Simulation summary

the gas-phase ion-pair formation e⁻ + IrCl2(OH) → IrCl(OH)⁺ + Cl⁻ + e⁻ by ωB97M-V//ωB97X-D3(BJ) (remark: not checked against measurements; a ground state's spin is unsure; spin-contaminated) => thermochemical threshold at 0 K 8.53 eV
gaseous SnCl3(hmds), hmds: bis(trimethylsilyl)amido by PBE0-D3(BJ) => molecular dipole 3.50 D, energy of the highest occupied molecular orbital -7.56 eV, calculated E_gap (HOMO-LUMO) 5.28 eV, ZPE 612.0 kJ/mol, S°_298 658 J/(mol K), strongest infrared absorption peak, harmonic wavenumber 925 cm⁻¹
gaseous Zn(NEtMe), name: (ethylmethylamido)zinc by ωB97X-D3(BJ) => zero-point energy 2.979 eV
amorphous indium gallium oxide with an atomic In:Ga ratio of 1:1, O atom (bonded to 3 Ga at 1.87 to 2.18 Å), defect-free, quenched sample 2 by LAK on r2SCAN geometries (remark: such values missed their lab check; a learned potential made the glass) => C_Q(¹⁷O) 6.26 MHz
single Cu adatom on Mo(110) with Ti in a quarter of its top layer by transition-state theory on r2SCAN+rVV10 (remark: not checked against measurements; the added element's arrangement is assumed) => single-path hopping rate in the most favourable direction at 25 °C 190000 s⁻¹, single-path hopping rate in the most favourable direction at 100 °C 4.9e+06 s⁻¹, single-path hopping rate in the most favourable direction at 250 °C 2e+08 s⁻¹, single-path hopping rate in the most favourable direction at 400 °C 1.5e+09 s⁻¹
amorphous phase of In-Ga-Zn-O with 3:1:1 cation stoichiometry, Ga atom (bonded to 4 O at 1.83 to 1.93 Å), defect-free, quenched sample 1 by r2SCAN (remark: such values missed their lab check; a learned potential made the glass) => ⁷¹Ga quadrupole coupling constant (C_Q) -16.9 MHz, electric field gradient asymmetry parameter 0.55
gaseous BiS, name: bismuth monosulfide by CCSD(T)//ωB97X-D3(BJ) (remark: not checked against measurements) => vertical ionization energy 7.60 eV, adiabatic ionization energy (AIE) 7.69 eV, EA_v 1.33 eV, electron affinity (adiabatic) 1.55 eV, negative-ion vertical detachment energy 1.49 eV
bond scission in Ta(NH₃)Cl* to give TaCl* and NH₃* on the N-terminated ε-TaN(101̄1) slab by RPBE//rev-vdW-DF2 (remark: this method puts whole depositions too far uphill) => ΔE_rxn (species adsorbed separately) -0.40 eV
ZrSi₂ in Cmcm, O in an interstitial position by PBEsol + defect scattering theory (remark: not checked against measurements) => direction-averaged residual resistivity per atomic percent in the dilute limit 27.8 μΩ cm per at.%
polar orthorhombic Hf₀.₅Zr₀.₅O₂(001) thin film (space group Pca2_1) with rhodium (001) top and bottom electrodes shorted together, 8 cation planes thick, ordered alloy, fcc Rh strained to fit the film, abrupt single-domain model, polarization counted from cubic fluorite by HSE06 band edges on the r2SCAN+rVV10 line-up (remark: this method missed its lab check; the electrode is strained by up to 6.2%; an electrode reconstructed) => electron SBH at the interface on the tail side of the polarization vector 2.68 eV, φBn at the interface where P points from the film into the electrode 3.07 eV, Schottky barrier for holes ΦBp (P away from the contact) 3.09 eV, p-type Schottky barrier with polarisation pointing towards the interface 2.70 eV
Ta3N5 in Cmcm, interstitial W by r2SCAN => shortest W–N bond length, q = +6 1.99 Å, shortest W–N bond length, q = +3 2.15 Å, shortest W–N bond length, q = +2 2.16 Å
the gas-phase reaction Co(acac)(CO)2 → Co(acac)(CO) + CO, acac: acetylacetonato by a collision-limit estimate on r2SCAN-D4//PBE0-D3(BJ) (remark: not checked against measurements; a ground state's spin is unsure) => log10 of an upper bound on the high-pressure rate constant in s⁻¹ at 200 °C 4.4, log10 of an upper bound on the high-pressure rate constant in s⁻¹ at 300 °C 6.6, log10 of an upper bound on the high-pressure rate constant in s⁻¹ at 400 °C 8.2
sapphire (Al₂O₃), substitutional C on the Al site neighboring substitutional N on the O site, in its lowest form at each charge by r2SCAN (remark: not checked against measurements) => ε(0/2-) − Ev 4.48 eV, linear pressure coefficient of ε(0/-2) − E_VBM 31 meV/GPa, pressure coefficient of the depth of the (0/-2) charge transition level below the conduction band edge 19 meV/GPa
Ru(CO)4 adsorbed on Ru(0001) by detailed balance with unit sticking on optB88-vdW//rev-vdW-DF2 (remark: the same calculation in rev-vdW-DF2 missed its lab check on binding energies; some starts fell apart, so it may be short-lived) => log10 of the desorption rate constant in s⁻¹ at 200 °C -22.1, log10 of the desorption rate constant in s⁻¹ at 300 °C -14.8, log10 of the desorption rate constant in s⁻¹ at 400 °C -9.8
antiparallel bilayer of MoSi2N4 in AbBcBbA CbBaBbC stacking, sites lettered from the bottom, anions in capitals by r2SCAN+rVV10 (remark: not checked against measurements) => valence band maximum at the Γ point with respect to the top-surface vacuum level -5.432 eV, contribution of layer 1 from the bottom to the valence band maximum 50 %, contribution of layer 2 from the bottom to the valence band maximum 50 %, K-point conduction-band minimum (CBM) measured from the upper-surface vacuum level -3.559 eV, wavefunction weight on layer 1 from the bottom at the conduction band edge Ec 50 %, wavefunction weight on layer 2 from the bottom at the conduction band edge Ec 50 %
bare W(110), B atom (in BH2; bonded to 2 H, and to 4 W of the surface) of reacted B2H6 (split into BH3 (on W), BH2 (on W) and H (on W)), coverage 0.88 per nm² by r2SCAN on r2SCAN+rVV10 geometries (remark: other products may be lower) => Bader effective charge of boron in the ground state 0.46 e, Bader charge of B with the core hole (hole charge included) -0.85 e, number of electrons gained by the adsorbate on core-hole formation from Bader analysis, which overestimates the charge transfer 1.17
the Σ3 (22-1)/(001)[1-10] asymmetric tilt grain boundary in rock-salt MgO by HSE06 (remark: not checked against measurements) => work of separation 1.04 J m-2
CCHCHC adsorbed on the Rh(111) surface by RPBE//rev-vdW-DF2 (remark: the same calculation in rev-vdW-DF2 missed its lab check) => formation energy referenced to gas-phase CH₄ and H₂ 5.41 eV
Y-substituted polar orthorhombic Hf₀.₅Zr₀.₅O₂ with Y on 6.25% of cation sites, having compensating vacancies on 1.56% and uncompensated vacancies on 3.12% of its O sites, stress-free, one quasi-random Hf15Zr15Y2O61 cell, uniform polarization reversal with the polar and spacer layers swapping roles by r2SCAN+rVV10 (remark: an electronic state is unsure) => transition-state cell volume normalized per cation site 33.69 Å3, calculated bandgap (at the transition state) 1.23 eV
methylated a-SiO₂ slab modeling SiOCH, bearing 2.8 Si-CH₃ groups and 1.4 OH groups per nm², reaction O-H* + SiMe2Cl2 → O-SiMe2Cl* + HCl (SiMe2Cl2 = dichlorodimethylsilane), 1.45 nm² cell by r2SCAN+rVV10 (remark: not checked against measurements; one patch of a glass that a learned potential made; the slab may have a lower form) => adsorbed-product state energy with respect to the isolated reactants -0.73 eV, net reaction energy with reactants and products at infinite separation -0.42 eV, by-product desorption energy 0.31 eV
hybrid organosilica glass (SiCOH) with CH₂ substituted for one in four bridging oxygens (simulation cell Si₃₂C₁₆O₄₈H₃₂), reaction Si-O + H2O → Si-OH + H-O of one molecule with one Si-O bond, at one 1.62 Å bond picked for a low product, with the attacked Si bonded to 4 O, and the leaving O to 2 Si at an angle of 162° to the bond by transition-state theory on r2SCAN+rVV10 (remark: not checked against measurements; the glass is a bond-switching model; may be several orders of magnitude too high; no tunnelling or back reaction) => log₁₀ of the elementary-step rate constant in s⁻¹ once the molecule has reached the bond, at 25 °C -8.8, reaction rate per bond at 25 °C in equilibrium with a gas reservoir at 1 bar (log10 of the value in s⁻¹) -9.8
sinoite (Si₂N₂O), O vacancy neighboring a Si vacancy, charge -3, spin 1/2, about C1 symmetry, nucleus: Si with 3 N at 1.74 to 1.76 Å, with the most spin by DD-PBE0 on HSE06 geometries => spin density integrated over the atom's Voronoi cell 0.688 electrons
gas-phase dissociative ionization e⁻ + PH2Ph → PH2⁺ + Ph + 2 e⁻ by PBE0-D3(BJ)//ωB97X-D3(BJ) (remark: not checked against measurements) => thermochemical threshold at 0 K 13.40 eV
TiN in Fm-3m, under a constant hydrostatic tension of 2 GPa, in tension along [111], other stresses relaxed, stress and strain counted from the hydrostatic state by r2SCAN (remark: past the first instability in r2SCAN) => deformation enthalpy at 15% elongation 270.1 meV/atom, deformation enthalpy at 17.5% elongation 360.4 meV/atom, deformation enthalpy at 20% elongation 461.1 meV/atom, deformation enthalpy at 22.5% elongation 571.4 meV/atom, deformation enthalpy at 25% elongation 690.1 meV/atom, deformation enthalpy at 27.5% elongation 816.3 meV/atom